Computed values

We ran PBEsol ΔSCF on r2SCAN+rVV10 geometries on a surface Hf atom (bonded to 6 O, and to N of the adsorbate; 1.9 Å below the adsorbate-free surface's top heavy atom) beside intact adsorbed NF3 on monoclinic HfO2(-111) hydroxylated to 2.3 bridged and 2.3 terminal OH groups/nm² (0.76 nm⁻² coverage) (remark: its lab check passed, but had no case like this; at best metastable, as a reacted form is lower; less sure for a transition metal in a compound) and found that its Hf 4f7/2 binding energy shift relative to the substrate peak is 0.18 eV. When a Hf atom (in Cl3H2HfO3Ti; bonded to 3 O, and to 2 O of the surface) of the adsorbed product of the step Hf-O-H* + TiCl4 → Hf-O-TiCl3* + HCl (earlier: HfCl4 binds at O-H and loses Cl as HCl, then H2O replaces the grafted group's Cl with OH, releasing HCl (three times)) on α-cristobalite SiO2(101) with 4.9 single silanols per nm² (coverage 0.61 per nm²) is calculated with PBEsol ΔSCF on r2SCAN+rVV10 geometries (remark: not checked against measurements; the product may have lower forms; less sure for a transition metal in a compound), the Hf 4f7/2 CLS relative to Hf coordinated to 4 Cl in an isolated HfCl4 molecule is -1.12 eV.